At the HSE06-D3(BJ)//r²SCAN+rVV10 level, the reaction WCl5 → WCl4* + Cl* on amorphous HfO2 with 6.7×10¹⁴ OH/cm² (slab cell with a surface area of 1.19 nm²) (remark: r2SCAN+rVV10 missed its lab check on barriers; a higher saddle may lie on the way; one patch of a glass that a learned potential made; other bonds change too) shows a transition-state energy (relative to the separated reactants) of -2.98 eV. According to ωB97M-V/C-PCM//B3LYP-D4, Ga–N bond cleavage in GaCl2(H2O)-NH2 (a cluster model of GaN) by HF in aqueous solution (explicit solvation by 3 further H2O, 1 mol dm⁻³ etchant, mechanism in which the metal first coordinates the new ligand) (remark: this method missed its lab check; the change with temperature is unreliable; the metal has fewer neighbors than in many solids, so may react far more easily than its film; the metal may hold too few waters; ωB97M-V's barriers on metals are below measured ones) has a log10 of the Eyring rate per bond in s⁻¹ (80 °C, 1 mol/L of etchant) of 4.6. According to transition-state theory on r²SCAN+rVV10, the reaction MoCl5 → MoCl4* + Cl* at a full inhibitor layer of trimethoxy(phenyl)silane (bound by SiPh(OMe)3 → SiC9H13O3* + ½ H2; 1.3 per nm²), less one molecule per cell, on clean (110) facet of Mo (1.54 nm² slab cell, gas phase at 10 Pa) (remark: not checked against measurements; an upper limit; other bonds change too; the adsorbed precursor is ionized, so this holds only at about one per cell; with estimated vibrations) has a log10 of the net rate per site in s⁻¹, ignoring competing reactions (250 °C) of 4.1, a log10 of the net rate per site in s⁻¹, ignoring competing reactions (400 °C) of 4.1 and a log10 of the net rate per site in s⁻¹, ignoring competing reactions (550 °C) of 4.0. At the PBE0-D3(BJ)/SMD//B3LYP-D4 level, Si-Si bond oxidation by H2O2 in water (silicon cluster model SiH2(SiH3)-SiH3) (1 M etchant, 3 extra explicit solvent waters, competing path to the lowest found, oxidation in multiple steps) (remark: this method missed its lab check) shows a Gibbs energy barrier at 25 °C (largest rise from the reactants or any minimum reached first) of 125.9 kJ/mol. According to DFT (r2SCAN), decohesion between adjacent (111) planes in NiAl (Pm-3m) (cleaved between atomic layers 0.83 Å apart, one surface Ni-terminated and the other Al-terminated) has a traction (at a rigid opening of 1.4 Å) of 18.2 GPa, a traction (at a rigid opening of 1.9 Å) of 11.0 GPa, a traction (at a rigid opening of 2.6 Å) of 4.66 GPa and a traction (at a rigid opening of 3.6 Å) of 1.23 GPa. According to r²SCAN ΔSCF on r²SCAN+rVV10 geometries, a C atom (in C5H9O2; bonded to H and 2 C) of reacted acetylacetone (enol) (turned into C5H9O2 (with H from the slab, on Si)) on Si(110), with one H on each top Si atom (coverage 0.80 per nm²) (remark: not checked against measurements; other products may be lower) has a core-level C 1s binding-energy shift (relative to C bonded to H and 2 C in gaseous Hacac) of -1.45 eV, an initial-state part of the C 1s shift (relative to C bonded to H and 2 C in gaseous Hacac) of 0.01 eV and a final-state (screening) part of the C 1s shift (relative to C bonded to H and 2 C in gaseous Hacac) of -1.46 eV. According to HSE06 on r²SCAN geometries, a Ga atom (bonded to 4 O at 1.79 to 1.86 Å) in reduced-density amorphous InGaZnO4 (ρ = 5.24 g cm⁻³) (melt-quench model no. 6, without defects) (remark: such values missed their lab check; a learned potential made the glass) has a quadrupole coupling C_Q of ⁷¹Ga of 14.0 MHz. According to binary-encounter-Bethe (BEB) theory on Hartree-Fock orbitals with an ωB97M-V threshold, gaseous PCl4 (name: phosphorus tetrachloride) (remark: not checked against measurements) has a total electron-impact ionization cross section at 70 eV of 14.8 Å², a total electron-impact ionization cross section at 100 eV of 14.2 Å², a total electron-impact ionization cross section at 200 eV of 11.0 Å², a total electron-impact ionization cross section at 500 eV of 6.32 Å² and a total electron-impact ionization cross section at 1000 eV of 3.79 Å². According to PBEsol + Kubo-Greenwood, random substitution of carbon by chlorine in WC (P-6m2) (12% of C sites, equivalent to 5.9 per 100 total lattice sites, no thermal vibrations, isotropic average) (remark: not checked against measurements; over 15% unsure, as the sampled cells differ) has a residual resistivity of 94.3 μΩ cm and a residual resistivity per defect concentration of 16 μΩ cm per % of sites. According to PW6B95-D3(BJ)//ωB97X-D3(BJ), the post-reactive complex in the gas-phase abstraction reaction of MoOF4 with SiH3 to give MoOF3 and SiH3F (in the doublet electronic state) (remark: not checked against measurements) has an enthalpy at 298 K relative to the separated reactants of -258.3 kJ/mol. According to r²SCAN+rVV10//rev-vdW-DF2, MoOI(ads) → MoI(ads) + O(ads) on Si-terminated Mo3Si(110) (remark: the same calculation in rev-vdW-DF2 missed its lab check) has an activation barrier from the adsorbed reactant of 1.09 eV. At the ωB97M-V//PBE0-D3(BJ) level, the gas-phase reaction GeCl4 + H2S → GeCl3(SH) + HCl (remark: not checked against measurements) shows a reaction enthalpy at 298 K of 14.8 kJ/mol, a Gibbs energy of reaction at 298 K and 1 bar of 10 kJ/mol, a Gibbs energy of reaction at 500 K and 1 bar of 7 kJ/mol and a Gibbs energy of reaction at 700 K and 1 bar of 4 kJ/mol. According to transition-state theory on optB88-vdW//r²SCAN+rVV10, the reaction MoF6 → MoF5* + F* at a full inhibitor layer of 3-hexyne (bound by hexyne → C6H9* + ½ H2; 2.8 per nm²), less one molecule per cell, on clean TiN(100) (1.78 nm² slab cell, gas phase at 10 Pa) (remark: not checked against measurements; an unconfirmed saddle; its electronic state is in doubt; with estimated vibrations) has a Arrhenius activation energy of the reaction from the adsorbed state (400 °C) of 0.49 eV, a log10 of the rate constant of the reaction from the adsorbed state in s⁻¹ (400 °C) of 9.6, a log10 of the reverse rate constant in s⁻¹ (400 °C) of -2.0 and a log10 of the reaction probability per collision (400 °C) of 0.0. According to r²SCAN with semicore states, an In atom (bonded to 6 O at 2.16 to 2.25 Å) in amorphous In-Ga-Zn oxide (In:Ga:Zn = 4:2:3) (defect-free, quenched sample 5) (remark: such values missed their lab check, which had only other elements; a learned potential made the glass) has a quadrupole coupling C_Q of ¹¹⁵In of -105 MHz. According to transition-state theory on CCSD(T)//PBE0-D3(BJ), the gas-phase reaction ScEt3 + NH3 → ScEt2(NH2) + C2H6 (remark: not checked against measurements; the reactants first form a complex; the barrier from the reactants' complex may be much higher) has a log10 of the rate per molecule in s⁻¹ under 100 Pa of the co-reactant (300 °C) of 6.4 and a log10 of the rate per molecule in s⁻¹ under 100 Pa of the co-reactant (400 °C) of 5.9. According to DFT (r2SCAN), the (110) face of bcc tungsten carrying 4.4 O atoms/nm² annealed from a random as-deposited configuration (2-sample average, 114 Å² lateral cell) has a mean W-O bond length between added atoms and the substrate of 2.05 Å. According to PBEsol ΔSCF on r²SCAN geometries, Sc on Ga's site in β-Ga2O3 (C2/m) (charge 0, on the Ga site with 6 O at 1.94 to 2.07 Å, atom: Ga with 6 O at 1.95 to 2.07 Å, 4.6 Å from the defect) (remark: such values missed their lab check, which had only other elements) has a core-level Ga 2p binding-energy shift (relative to the same site in the perfect crystal) of 0.03 eV and a core-level Ga 2p binding-energy shift (relative to the mean over Ga's sites in the perfect crystal) of -0.03 eV. At the G₀W₀@r²SCAN + r²SCAN relaxation energies level, the H(Ge) defect in Ge (remark: an unsure finite-size correction; spin-orbit coupling matters here, and is left out; a less sure level; a charge may not be stable; not converged with the cell's size; not checked against measurements) shows a transition level above valence band (-1/-2) of 0.56 eV. At the B2GP-PLYP-D3(BJ)//ωB97X-D3(BJ) level, the gas-phase dissociative electron attachment e⁻ + RhCp(CO)(PF3) → RhCp(CO) + PF3⁻ (remark: not checked against measurements; a ground state's spin is unsure) shows a thermochemical threshold energy at 0 K of 2.98 eV. According to CCSD(T)//ωB97X-D3(BJ), the gas-phase dissociative ionization e⁻ + BMe(AsH3) → BMe + AsH3⁺ + 2 e⁻ (remark: not checked against measurements; a ground state's spin is unsure) has a thermochemical threshold energy at 0 K of 9.70 eV. At the DFT (r2SCAN) level, LaIrP (I41md) (r2SCAN lattice parameters and atomic positions) shows a mean Fermi velocity of 4.03 ×10⁵ m/s. According to ωB97M-V//ωB97X-D3(BJ), the gas-phase dissociative ionization e⁻ + guan → (CH3)2CHNC(N(CH3)2)NC(CH3)2⁺ + H + 2 e⁻ (parent molecule: the neutral radical of the N,N'-diisopropyl-2-dimethylamidoguanidinato ligand) (remark: not checked against measurements) has a thermochemical threshold energy at 0 K of 8.31 eV. According to DFT (PBEsol), the band of the bend of CH bonded to two C and Hf (mixed with the C-C stretch of CH bonded to two C and Hf; the highest in wavenumber of 5 such; 2 modes per cell) at the reacting site before the step O-H* + O-Hf(C5H5)(NMe2)2* → (O)2Hf(C5H5)(NMe2)* + HNMe2 (earlier: HfCp(NMe2)3 binds at O-H and loses NMe2 as HNMe2) on a-SiO2 surface at a coverage of 4.1 OH/nm² (A_cell = 1.5 nm²) (remark: not checked against measurements; one small patch, and a learned potential made the glass) has an infrared intensity (per cell, field normal to the surface) of 0.8 km/mol. At the B2GP-PLYP-D3(BJ)//ωB97X-D3(BJ) level, the gas-phase dissociative ionization e⁻ + IrF3(NH2) → IrF3 + NH2⁺ + 2 e⁻ (remark: not checked against measurements) shows a thermochemical threshold energy at 0 K of 14.22 eV.